Formula & Symmetry & Case & Functional & Remark & Result \\
\hline
zinc selenide(110) surface & - & 5.9-Å-thick slab & LDA & - & mean distance to the closest neighbouring atom 2.363 Å; height difference between the highest and lowest nuclei in the film 4.236 Å; min. internuclear distance 2.346 Å \\
Janus SnSSe & P3m1 & sheet, 3 layers & HSE06@PBE & doubtful & ionization energy 6.11 eV \\
Na3PS4 & I-43m & (001) surface, 10.4 Å film & PBEsol & - & ionization energy 5.75 eV \\
triclinic In₂Al₂BAs₅ & P1 & neutral antisite As on the Al sublattice (As_Al) (site 2 of 2), 30-atom host supercell, chemical potentials taken from the elemental phases & PBE & doubtful: it includes the strain energy of another functional's geometry & defect formation enthalpy ΔHf 2.20 eV \\
monoclinic W₂MoS₆ & Cm & - & rVV10 & - & calculated direct gap Eg,dir 1.488 eV \\
tetragonal La₂Ni₂In(100) surface & P4/mbm & 3.8-Å-thick slab & r2SCAN & - & surface energy γ 0.99 J/m² \\
tetragonal WCu(110) surface & P4/mmm & 7.5-Å-thick slab & PBE & - & WF 4.39 eV \\
cubic Ga₄AsP₃ & P-43m & Ge incorporated on the As sublattice (Ge_As), 1/4 substitution & PBE & doubtful: it includes the strain energy of another functional's geometry & substitution energy 1.41 eV \\